With r2SCAN+rVV10, we obtain for a bilayer of PtSSe (S-Pt-Se from the bottom) on GaS with its upper layer shifted 5/6 of the cell's long diagonal from AbbA AbC stacking (sites lettered bottom to top, anions in capitals, strained to a common lattice, AbbA BcA at 1/3) (remark: not checked against measurements) a relative energy (AbbA BcA stacking taken as zero) of 53.75 meV per unit cell, a d_int (distance between the layers' facing atomic planes) of 3.469 Å and an electrostatic potential step Δφ across the slab (vacuum above minus below) of 640.2 mV.